First-principles data

Compound & Space group & Case & Functional & Theoretical band-gap energy [eV] \\
\hline
Sc₃Ag₂Zn & P4/mmm, no. 123 & fixed Sc₃Cu₂Zn cell & r2SCAN & 0.00 \\